Simulation summary

At the r²SCAN level, Mn4FePt (Cmmm) shows a net moment of 0.0 μB/atom.
At the r²SCAN level, CsCuHfTe₂Se (Cmcm, #63) shows a net moment of 0.0 μB/atom.
According to r²SCAN, KCu₂P₄ (I4/mmm, #139) has an energy of formation of -0.3 eV/atom.
According to r²SCAN, ScIr₂Si₂ (I4/mmm, #139) has a bulk modulus of 201 GPa.